DFT results

Formula & Symmetry & Case & Method & Remark & Result \\
\hline
InBNSb & P3m1 & substitutional Be impurity at the B site (BeB), sublattice concentration 1/9 & TPSS & - & density of states within about 0.4 eV of the Fermi level 0.147 states/eV per atom \\
Bi2Ge2O7 & Fd-3m & - & DFT (PBE) & doubtful & hole mass (harmonic mean over directions) 2.893 m_e \\
9R-ZnS & R3m & substitutional Ga impurity at the Zn site (GaZn) (site 2 of 3), with 8.33% gallium & hybrid DFT (HSE06) & doubtful & net spin moment of the cell 0.487 μB; largest spin moment on one atom 0.165 μB \\
PtNiCuAl3 intermetallic & P4mm & neutral Ni antisite on the Cu site (NiCu), supercell size: 24 atoms & DFT (r2SCAN) & - & density of states within about 0.4 eV of the Fermi level 0.287 states/eV per atom \\
ferroelectric LiNbO3(11-20) slab & - & 10.3 Å thick film & DFT (PBEsol) & - & ionization potential 7.0 eV \\
Ti4PdPt3Sn3Si & R3m & - & DFT (PBEsol) & - & energy of formation -0.8 eV per atom \\
PbPd2As2 & P4/nmm & (100) surface, 6.6 Å film & DFT (PBE) & - & work function 4.3 eV \\
Co2SiGe & P4/mmm & - & DFT (PBEsol) & - & net moment 0.3 μB per atom \\
Ta3NbP4 & C2 & - & DFT (PBEsol) & - & volume 15 Å³ per atom \\
MoN & P63/mmc & neutral Mo vacancy (site 1 of 2), 32-atom cell, Mo-rich & DFT (r2SCAN) & - & defect formation energy 1.2 eV \\
rock-salt AgCl & Fm-3m & Au substituting for Ag, 1 in 16 & DFT (PBEsol) & doubtful & substitution energy 1.1 eV \\
hafnium telluride HfTe2 & - & two-dimensional (2D) nanosheet & DFT (PBE) & - & density of states within about 0.4 eV of the Fermi level 0.222 states/eV per atom \\
BiSbSeTe2 & R3m & two-dimensional (2D) nanosheet, 3L & revPBE+D3(BJ) & - & calculated band gap 0.3 eV \\
Cd3TeSSe & Cm & - & PBE+D3(BJ) & - & volume 30 Å³ per atom \\
indium gallium arsenide In2GaAs3 & Cc & (010) surface, 19.0 Å thick film & DFT (PBEsol) & - & mean distance to the nearest neighbour 2.508 Å; distance between the film's outermost nuclei 17.50 Å; shortest distance between two atoms 2.419 Å \\
BiSbSe2Te & R-3m & two-dimensional (2D) nanosheet, 1-layer slab & PBEsol+D3 & - & ionization potential 5.7 eV \\